missing oxygen atom in a low-density amorphous InGaZnO4 network of 5.24 g/cm³, 168-atom sample no. 3 by r2SCAN + transition-state theory (remark: a learned potential made the glass; not checked against measurements; corrected for the glass's own relaxation) => log10 of the defect's diffusivity in cm²/s (charge +2, at 100 °C) -19.5, log10 of the defect's diffusivity in cm²/s (charge +2, at 200 °C) -15.4, log10 of the defect's diffusivity in cm²/s (charge +2, at 300 °C) -12.8, log10 of the defect's diffusivity in cm²/s (charge +2, at 400 °C) -10.9